First-principles data

With PBEsol on HSE06 geometries, we obtain for an N dangling bond (backed by two Si) (charge -1; 3.5 Å into the amorphous Si3N4 from the interface at the N face (000-1) of Al0.25Ga0.75N; nearest its centre are N at 0.0 Å, Si at 1.6 Å and Si at 1.7 Å) in a stack of Si3N4/Al0.25Ga0.75N (polar faces) (remark: atoms' shifts narrowly missed their lab check; one small model of the interface) an initial-state contribution to the defect-induced N 1s binding-energy shift ΔEB of an individual atom 2.8 Å from the defect center (algebraically higher of 2 distinct shifts at that distance) of -0.47 eV, a defect-induced initial-state Si 2p CLS of a single atom at 2.9 Å from the centre of the defect of -0.54 eV, a defect-induced initial-state N 1s CLS of a single atom at 3.0 Å from the centre of the defect of -0.70 eV, a defect-induced initial-state Si 2p CLS of a single atom at 3.0 Å from the centre of the defect of -0.41 eV, a defect-induced initial-state N 1s CLS of a single atom at 3.2 Å from the centre of the defect of -0.53 eV and a defect-induced initial-state Si 2p CLS of a single atom at 3.2 Å from the centre of the defect of -0.45 eV.